Computed values

| Formula | Symmetry | System | Functional | Remark | Result |
|---|---|---|---|---|---|
| bare Ru(0001) | - | reaction Hf(OtBu)4 → C16H35HfO4* + H* (by C-H scission; Hf(OtBu)4 = tetrakis(tert-butoxo)hafnium) at a full inhibitor layer of trimethoxy(propyl)silane (bound by Si(nPr)(OMe)3 → SiC6H15O3* + ½ H2; 1.9 per nm²), 1.57 nm² cell | r²SCAN+rVV10 | not checked against measurements; an unconfirmed saddle; the inhibitors move aside, over an unknown barrier | transition-state energy (relative to the separated reactants) 0.45 eV; activation barrier (from the adsorbed state) 1.46 eV; shift of the transition-state energy by the inhibitor (inhibited less uninhibited surface, each at its best site) 2.77 eV |
| Al | Fm-3m | Ru-H pair (Ru on Al's site and interstitial H), 108-site supercell, 1.72 Å apart, sharing no host neighbours, H beside 3 Al | r²SCAN | - | change in the relaxation volume on pairing 1.1 Å³; largest displacement of a host atom 0.08 Å; Bader charge of Ru -2.88 e; shortest Ru-Al distance 2.65 Å; displacement of Ru off the lattice site 0.17 Å; Bader charge of H -0.90 e |
| ferroelectric orthorhombic zirconia | - | arsenic substituting for zirconium, with the pure elements as reservoirs | HSE | a hybrid suits this metal reservoir poorly; not checked against measurements | formation energy with Fermi level in mid gap 8.19 eV; most stable charge with Fermi level in mid gap -1 e; formation energy with Fermi level at valence band top (charge +1) 5.87 eV; formation energy with Fermi level at valence band top (charge -1) 10.96 eV |
| gas-phase ion-pair formation e⁻ + ZnEt(OSiMe3) → Zn(OSiMe3)⁻ + C2H5⁺ + e⁻ | - | - | B2GP-PLYP-D3(BJ)//ωB97X-D3(BJ) | not checked against measurements | thermochemical threshold energy at 0 K 9.14 eV |
| Ir | Fm-3m | free-standing 1.73 nm thick (100) film, 9 atomic layers, 300 K, current along [001] | PBEsol on rescaled r²SCAN geometries | not checked against measurements | ballistic conductance per width (Fermi level shifted by -0.2 eV) 37.0 G₀/nm; ballistic conductance per width (Fermi level shifted by -0.1 eV) 35.9 G₀/nm; ballistic conductance per width (Fermi level shifted by +0.1 eV) 40.0 G₀/nm; ballistic conductance per width (Fermi level shifted by +0.2 eV) 41.3 G₀/nm |
| titanium nitride | Fm-3m, No. 225 | in shear on (110) along [1-10], other stresses relaxed | r²SCAN | - | volume change (at 1.4% shear strain) 0.0 %; volume change (at 3.5% shear strain) 0.2 %; volume change (at 7% shear strain) 0.8 %; volume change (at 10.5% shear strain) 1.7 % |
| SiOₓ (amorphous, x = 1.5, cell formula Si44O66) | - | reaction Si-O + HF → Si-F + H-O of one molecule with one Si-O bond, at one 1.66 Å bond picked for a low transition state, with the attacked Si bonded to 3 O and 1 Si, and the leaving O to 2 Si at an angle of 121° to the bond | PBE0-D3(BJ) on r²SCAN+rVV10 geometries | barely checked against measurements; the glass is a bond-switching model; probably about 0.2 eV too low, to judge by coupled cluster on molecules; the highest of 2 saddles | transition-state energy (relative to the free gas and the empty glass) 0.36 eV; activation barrier (from the molecule's lowest state beside the bond) 0.78 eV |
| dried a-SiO2 with strained, exposed Si atoms and 1.4 free OH groups per nm² | - | C atom (bonded to 3 H and C) of intact adsorbed SiMe3(OEt), coverage 0.69 per nm² | HSE06 ΔSCF on r²SCAN+rVV10 geometries | not checked against measurements; one small patch, and a learned potential made the glass; the surface is metastable, as it has a lower form | core-level C 1s binding-energy shift (relative to C bonded to 3 H and C in gaseous SiMe3(OEt)) 0.55 eV |
| monoclinic gallium oxide | - | zinc substituting for gallium, on the 4i site with 4 O neighbours at a mean 1.85 Å | r²SCAN | - | Bader charge of the Zn atom (defect charge -1) 1.32 e |
| diamond cubic silicon | - | interstitial rhenium atom, charge 0, spin 1/2, about D2 symmetry, nucleus: Si with 4 Si at 2.36 Å, 6.08 Å from the atom with the most spin, mean of 8 alike | HSE | sensitive to the k-mesh; the isotropic part lacks core polarization | principal ²⁹Si hyperfine value (smallest in size) -6.64 MHz; principal ²⁹Si hyperfine value (middle in size) -6.78 MHz; principal ²⁹Si hyperfine value (largest in size) -8.11 MHz |
| gaseous FeO2 | - | name: iron dioxide | ωB97M-V//ωB97X-D3(BJ) | not checked against measurements; may be wrong, to judge by measurements; a ground state's spin is unsure | adiabatic electron affinity 2.80 eV |
| reaction SiF3(OSiH3) + H2O2 → SiF3(OOH) + SiH3(OH) in aqueous solution | - | undissociated molecules at 1 mol/L in pure water, no explicit solvent | LC-ωPBE-D3(BJ)/SMD//B3LYP-D4 | checked against only a few measurements | Gibbs energy of reaction at 25 °C 48.2 kJ/mol |
| IGZO | P2/m, No. 10 | iridium substituting for gallium, with its cations ordered, in its lowest form at each charge | r²SCAN | not checked against measurements | relaxation volume (charge +2, Fermi level at the valence band top) 10.5 Å³; relaxation volume (charge +2, Fermi level at the conduction band bottom) 16.8 Å³; slope of the formation energy with tensile biaxial strain in the (001) plane (charge +2, Fermi level at the valence band top) 22 meV/%; slope of the formation energy with tensile strain under uniaxial stress along [100] (charge +2, Fermi level at the valence band top) -12 meV/% |
| amorphous 2:2:1 indium-gallium-zinc oxide | - | O atom (bonded to 2 Ga; to 1 In and 2 Ga without the defect; 3.38 Å from the defect) at interstitial H (charge -1; as a hydroxyl; nearest metals In at 2.6 Å, In at 2.8 Å, In at 2.9 Å, Ga at 3.0 Å and In at 3.1 Å) | r²SCAN | such values missed their lab check; a learned potential made the glass; the structure isn't a minimum in HSE06; metals trap two of the electrons, and in HSE06 such forms are almost never as stable as charge +1; includes a lasting rearrangement of the glass | quadrupole coupling C_Q of ¹⁷O -4.37 MHz; field-gradient asymmetry η 0.79 |
| gas-phase reaction SiH3(OAc) → SiH3 + OAc | - | - | PBE0-D3(BJ) | not checked against measurements | bond dissociation enthalpy at 298 K 446.7 kJ/mol; reaction entropy at 298 K and 1 bar 173 J/(mol K) |
| dissociation of adsorbed Si3H8 into adsorbed SiH3SiH2SiH2 and H on Mo/Si-terminated tetragonal MoSi2(110) | - | - | harmonic transition-state theory on rev-vdW-DF2 | this method missed its lab check on barriers; an adsorbate has partly split; it probably has a faster way to split | log10 of the forward rate constant in s⁻¹ (200 °C) 3.9; log10 of the forward rate constant in s⁻¹ (300 °C) 5.6; log10 of the forward rate constant in s⁻¹ (400 °C) 6.8 |
| NH2/NH-terminated amorphous Si3N4 (4.3 NH2/nm², 4.3 NH/nm²) | - | reaction N-H* + SiHCl3 → N-SiHCl2* + HCl, 1.16 nm² cell, gas at 10 Pa | transition-state theory on rev-vdW-DF2//r²SCAN+rVV10 | not checked against measurements; its edge-sharing tetrahedra may be unusually reactive; one patch of a glass that a learned potential made; the adsorbed by-product has given its proton to another atom; the slab has a lower form | Arrhenius activation energy of desorption of the gaseous product (250 °C) 0.63 eV; log10 of the rate constant of desorption of the gaseous product in s⁻¹ (250 °C) 10.4 |
| RuCp2 adsorbed on GaN(0001), with OH on three in four of the top Ga atoms and H2O on the rest | - | coverage 0.95 per nm², intact | rev-vdW-DF2//r²SCAN+rVV10 | not checked against measurements; the slab has an unscreened polarization field; the surface is metastable, as it has a lower form | adsorption energy (negative if bound) -0.46 eV |
| an O vacancy near the interface of Si4O5N2 on Si(001) | - | 0.3 Å into the amorphous Si4O5N2 from interface 1, total charge +1, reaction: Si-H-Si → Si-Si + H on a nearby anion | HSE06 + transition-state theory with a kT/h prefactor | one path at one site in one model; an end point may not be fully relaxed; more than one step, with one saddle converged; the products have a lower arrangement; not checked against measurements | log10 of the zero-point-corrected reverse rate per second (at 125 °C) 8.6; log10 of the zero-point-corrected reverse rate per second (at 400 °C) 10.6 |
| N at the Σ3 (111)[1-10] symmetric tilt grain boundary in bcc Mo | - | interstitial, 5.82 solute atoms per nm² | PBEsol + Landauer transport | the same calculation in r2SCAN missed its lab check on pure metals' clean boundaries | specific resistance added to the clean boundary's 0.274 fΩ m²; specific resistance 1.04 fΩ m²; mean electron reflection probability 56.6 %; Landauer conductance per area 0.5424 ×10¹⁵ S/m² |
| amorphous 1:3:2 indium-gallium-zinc oxide | - | Zn atom (bonded to 4 O; to 5 O without the defect; 2.35 Å from the defect) at an O vacancy holding one H (charge +1; as H on metal; the missing O was bonded to 3 Ga and 1 Zn; nearest metals Ga at 1.8 Å, Ga at 2.2 Å, Ga at 2.3 Å, Zn at 2.3 Å and Ga at 2.9 Å) | LAK on r²SCAN geometries | such values missed their lab check; a learned potential made the glass | quadrupole coupling C_Q of ⁶⁷Zn 20.7 MHz |
| Si (Fd-3m) doped with 1.85 at.% substitutional In (9.2×10²⁰ cm⁻³) | - | periodic array of neutral dopants, at the undoped r2SCAN lattice, no spin-orbit coupling | r²SCAN | the same calculation in HSE06 missed its lab check; the mass is rough, as the band is strongly mixed | optical effective mass of the holes 0.388 m_e; unscreened plasma energy 1.81 eV |
| AlMe2Cl adsorbed on bare WC(0001), ending in W | - | coverage 1.14 per nm², reacted: split into AlC2H6 (on W) and Cl (on W), 1 Al-Cl bond opened | r²SCAN+rVV10 | this method missed its lab check; counts from the monomer, though the vapour can be largely dimers; other products may be lower | reactive adsorption energy from the gas (negative if exothermic) -2.97 eV |
| GaPdLi2 | F-43m, No. 216 | - | LAK | not checked against measurements | ballistic conductance per area (across the (001) plane) 0.943 ×10¹⁵ S/m²; ballistic conductance per area (across the (110) plane) 0.897 ×10¹⁵ S/m²; ballistic conductance per area (across the (111) plane) 0.915 ×10¹⁵ S/m²; ballistic conductance per area (mean over all planes) 0.917 ×10¹⁵ S/m² |
| Ti(CH2)(CH3) on the Al-terminated (110) surface of Al3Ti | - | - | rev-vdW-DF2 | this method missed its lab check | formation energy (against Ti(s), CH4(g) and H2(g)) 0.98 eV |
| pristine W(110) | - | C atom (bonded to 2 H and 2 C; C-C 1.52 Å; one of 3 alike) of intact adsorbed HexSH, coverage 0.88 per nm² | r²SCAN on r²SCAN+rVV10 geometries | at best metastable, as a reacted form is lower | Bader charge of C (ground state) 0.05 e; Bader charge of C (with the core hole, counting its charge) -1.06 e; adsorbate's gain of Bader electrons with the core hole (which overstates the charge transfer) 0.37; range of the initial-state C 1s shifts over the like atoms (highest less lowest) 0.17 eV |
| iridium oxide | P4_2/mnm, No. 136 | neutral oxygen vacancy, removed O referred to the pure element | r²SCAN+rVV10 on rescaled r²SCAN geometries | not checked against measurements | formation energy 3.7 eV |
| dissociation of adsorbed C2H2 into adsorbed CHC and an adsorbed H atom on Si-terminated IrSi(011) (axes b < a < c) | - | - | rev-vdW-DF2 | not checked against measurements | reaction energy (each species adsorbed separately) 0.57 eV |
| reaction Cu(dmap)* + O* → Cu(CH3N(CH3)CH2C(CH3)O)* + OH* on Cu(111) | - | dmap: 1-dimethylamino-2-propoxide | optB88-vdW//rev-vdW-DF2 | this method puts whole depositions too far uphill | reaction energy (each species adsorbed separately) -0.19 eV |
| one yttrium atom on free-standing monolayer 1H-MoS2 with oxygen in place of one sulfur of the upper face | - | where it lands from below | r²SCAN+rVV10 | this method missed its lab check | height above the sheet's mid-plane -2.98 Å |
| La-doped polar orthorhombic HfO2 (Pca2₁) with La on 6.25% of cation sites and charge-compensating vacancies on 1.56% of O sites | - | (001) film at -3% biaxial strain, one quasi-random Hf30La2O63 cell | LDA | not checked against measurements | mean static permittivity (at fixed strain) 21.1; static permittivity normal to the film (at fixed strain) 23.2; mean optical permittivity 5.19; static permittivity along the long axis a (at fixed strain) 18.4; static permittivity along b (at fixed strain) 21.6; static permittivity along the polar axis c (at fixed strain) 23.2 |
| the reaction [ScCl3]2(g) → 2 ScCl3(s) | - | - | r²SCAN+rVV10//rev-vdW-DF2 | this method missed its lab check, putting depositions too far uphill | electronic reaction energy -3.13 eV; reaction free energy with each gas at 1 bar (200 °C) -1.87 eV; reaction free energy with each gas at 1 bar (300 °C) -1.63 eV; reaction free energy with each gas at 1 bar (400 °C) -1.38 eV |